formula & symmetry & case & method & remark & result \\
\hline
A15 Nb$_{3}$Ir & - & Ga$_{\mathrm{Ir}}$, 1 in 8 & LDA & - & density of electronic states g(E) within roughly 0.4 eV on either side of the Fermi level 0.807 states/eV per atom \\
HfNi$_{4}$Al$_{3}$ & P4/mmm, #123 & Ga$_{\mathrm{Al}}$ (site 3 of 3), 1 in 12 & HSE06 & - & density of electronic states g(E) within roughly 0.4 eV on either side of the Fermi level 0.363 states/eV per atom \\
Nb$_{3}$W$_{3}$Mo$_{2}$ & Immm, #71 & neutral N$_{\mathrm{i}}$, 32-atom cell & PBEsol & - & density of electronic states g(E) within roughly 0.4 eV on either side of the Fermi level 0.490 states/eV per atom \\
monteponite (cadmium oxide) & - & Se$_{\mathrm{Cd}}$, 1 in 16 & AM05 & - & density of electronic states g(E) within roughly 0.4 eV on either side of the Fermi level 0.070 states/eV per atom \\
AcMnOTe$_{2}$ & C2/m, #12 & neutral Ar$_{\mathrm{i}}$, 30-atom cell & PBEsol & not the ground state & density of electronic states g(E) within roughly 0.4 eV on either side of the Fermi level 0.378 states/eV per atom; spin polarization around the Fermi energy -5.65 %; total spin magnetic moment of the cell 23.93 μ_B; maximum atom-resolved spin moment 3.815 μ_B \\
CoNi$_{2}$CuAl$_{4}$ & R$\bar{3}$m, #166 & Ag$_{\mathrm{Ni}}$, 1 in 8 & r2SCAN-L & - & density of electronic states g(E) within roughly 0.4 eV on either side of the Fermi level 0.390 states/eV per atom \\
Ta$_{9}$Zn$_{2}$Pd$_{25}$ & Cm, #8 & close pair & r2SCAN & - & density of electronic states g(E) within roughly 0.4 eV on either side of the Fermi level 0.428 states/eV per atom; pair interaction energy E$_{int}$ (negative values indicate attraction) 0.455 eV \\
Ba3LaTi4O12 & P4/mmm & neutral Ba vacancy (site 1 of 3), 40-atom cell & PBEsol & - & density of electronic states g(E) within roughly 0.4 eV on either side of the Fermi level 0.000 states/eV per atom \\
K$_{2}$BaCuN$_{6}$O$_{12}$ & Fmmm, #69 & neutral Va$_{\mathrm{K}}$, 44-atom cell & PBEsol & - & density of electronic states g(E) within roughly 0.4 eV on either side of the Fermi level 0.156 states/eV per atom; spin polarization around the Fermi energy -13.89 %; total spin magnetic moment of the cell 2.994 μ_B; maximum atom-resolved spin moment 0.585 μ_B \\
Ca$_{3}$Pt$_{2}$Rh$_{2}$Ge$_{4}$ & C2/m, #12 & - & MS-B86bl & - & density of electronic states g(E) within roughly 0.4 eV on either side of the Fermi level 0.385 states/eV per atom \\
Y5Ir3 & Cc & Lu substituting for Y (5-fold site), 1 in 20 & rev-vdW-DF2 & - & density of electronic states g(E) within roughly 0.4 eV on either side of the Fermi level 0.703 states/eV per atom \\
RuAsO$_{4}$ & I4$_{1}$md, #109 & N$_{\mathrm{O}}$ (next to 2 As and 1 Ru), 1 in 16 & r2SCAN+D3(BJ)-ATM & - & density of electronic states g(E) within roughly 0.4 eV on either side of the Fermi level 0.362 states/eV per atom \\
FeCoGa & I4mm, #107 & neutral Fe$_{\mathrm{Co}}$, 27-atom cell & r2SCAN & - & density of electronic states g(E) within roughly 0.4 eV on either side of the Fermi level 0.586 states/eV per atom; spin polarization around the Fermi energy -51.86 %; total spin magnetic moment of the cell 39.79 μ_B; maximum atom-resolved spin moment 2.878 μ_B \\
HfZrCTe & P6$_{3}$mc, #186 & - & HSE06 & - & density of electronic states g(E) within roughly 0.4 eV on either side of the Fermi level 0.218 states/eV per atom \\
LaGa$_{6}$Al & P4/mmm, #123 & Sn$_{\mathrm{Ga}}$ (next to 2 Al and 3 Ga), 1 in 24 & r2SCAN & - & density of electronic states g(E) within roughly 0.4 eV on either side of the Fermi level 0.321 states/eV per atom \\
La2AgSi3 & Fmmm & Y substituting for La (next to 4 Ag and 8 Si), 1 in 8 & HSE06 & - & density of electronic states g(E) within roughly 0.4 eV on either side of the Fermi level 0.296 states/eV per atom \\
Rh$_{14}$CuAl & P4/mmm, #123 & neutral Va$_{\mathrm{Rh}}$ (site 2 of 5), 32-atom cell & r2SCAN & - & density of electronic states g(E) within roughly 0.4 eV on either side of the Fermi level 1.270 states/eV per atom \\
Ca$_{2}$Ag$_{5}$Zn$_{5}$ & Pmmm, #47 & neutral Ca$_{\mathrm{Ag}}$ (next to 5 Ag, 3 Ca and 4 Zn), 24-atom cell & HSE06 & - & density of electronic states g(E) within roughly 0.4 eV on either side of the Fermi level 0.361 states/eV per atom \\
SrPdP & P2$_{1}$3, #198 & - & BEEF-vdW & - & density of electronic states g(E) within roughly 0.4 eV on either side of the Fermi level 0.398 states/eV per atom \\
Ag3CuAl2 & P3m1 & Si substituting for Al (site 2 of 2), 1 in 8 & r2SCAN & - & density of electronic states g(E) within roughly 0.4 eV on either side of the Fermi level 0.303 states/eV per atom \\
Ra2ScWO6 & Fm-3m & - & BEEF-vdW & - & density of electronic states g(E) within roughly 0.4 eV on either side of the Fermi level 0.291 states/eV per atom \\
ZrPd$_{2}$P$_{2}$ & P$\bar{3}$m1, #164 & neutral P$_{\mathrm{Pd}}$, 30-atom cell & HSE06 & - & density of electronic states g(E) within roughly 0.4 eV on either side of the Fermi level 0.399 states/eV per atom \\
CaZnIn & P31m, #157 & neutral In$_{\mathrm{Zn}}$, 27-atom cell & r2SCAN+rVV10 & - & density of electronic states g(E) within roughly 0.4 eV on either side of the Fermi level 0.517 states/eV per atom \\
Ba$_{2}$SrTiAl$_{2}$O$_{9}$ & P$\bar{3}$m1, #164 & - & r2SCAN & doubtful: the average over energy may be far from the value at the Fermi level itself, and can even change the other way & density of electronic states g(E) within roughly 0.4 eV on either side of the Fermi level 0.670 states/eV per atom \\
TiTaC$_{2}$ & I4$_{1}$/amd, #141 & N$_{\mathrm{C}}$, 1 in 16 & LDA & - & density of electronic states g(E) within roughly 0.4 eV on either side of the Fermi level 0.285 states/eV per atom \\
Heusler MnRu$_{2}$Sb & - & Cr$_{\mathrm{Mn}}$, 1 in 8 & r2SCAN & - & density of electronic states g(E) within roughly 0.4 eV on either side of the Fermi level 0.470 states/eV per atom; spin polarization around the Fermi energy 84.34 %; total spin magnetic moment of the cell 31.66 μ_B; maximum atom-resolved spin moment 3.828 μ_B \\
Zr$_{3}$Mo$_{3}$N$_{4}$ & R32, #155 & neutral Va$_{\mathrm{N}}$ (site 2 of 2), 40-atom cell & HSE06 & - & density of electronic states g(E) within roughly 0.4 eV on either side of the Fermi level 0.372 states/eV per atom \\
TaIr$_{7}$ & Fm$\bar{3}$m, #225 & neutral Ta$_{\mathrm{Ir}}$ (next to 10 Ir and 2 Ta), 32-atom cell & HSE06 & - & density of electronic states g(E) within roughly 0.4 eV on either side of the Fermi level 0.559 states/eV per atom \\
Ca$_{2}$Ir$_{3}$Si & R$\bar{3}$m, #166 & neutral Va$_{\mathrm{Ir}}$, 24-atom cell & PBEsol & - & density of electronic states g(E) within roughly 0.4 eV on either side of the Fermi level 0.580 states/eV per atom \\
YScPt4Al2 & P-6m2 & - & r2SCAN+SOC & - & density of electronic states g(E) within roughly 0.4 eV on either side of the Fermi level 0.467 states/eV per atom \\
ScNi4Au & F-43m & neutral Sc vacancy, 24-atom cell & r2SCAN & - & density of electronic states g(E) within roughly 0.4 eV on either side of the Fermi level 1.159 states/eV per atom \\
CoNi$_{2}$Cu$_{2}$Al$_{5}$ & P4mm, #99 & - & r2SCAN & - & density of electronic states g(E) within roughly 0.4 eV on either side of the Fermi level 0.307 states/eV per atom; spin polarization around the Fermi energy 0.59 %; maximum atom-resolved spin moment 0.808 μ_B \\